r²SCAN+rVV10//rev-vdW-DF2 predicts that the splitting of surface-bound SiFI into surface-bound SiI and one fluorine adatom on the silicon/titanium-terminated (131) face of C54 TiSi2 (a-axis shortest, c-axis longest) (remark: not checked against measurements; the surface itself rearranges) has an energy change of the surface reaction, each species adsorbed on its own of 0.11 eV.